First-principles data

We ran r2SCAN+rVV10 on H2 adsorbed on a full inhibitor layer of butanoic acid (bound by nPrCOOH + OH* → C4H7O2* + H2O; 0.7 per nm²) on methylated a-SiO2 (SiOCH model) with 2.8 Si-CH3 and 1.4 OH per nm² (1.45 nm² cell) (remark: one patch of a glass that a learned potential made; the slab may have a lower form) and found that its change in the cell's dipole moment on adsorption (positive if its positive end points outward) is -0.01 e Å, its zero-point correction to the adsorption energy is 0.04 eV and its harmonic entropy of adsorption (250 °C, 1 bar) is -61 J/(mol K).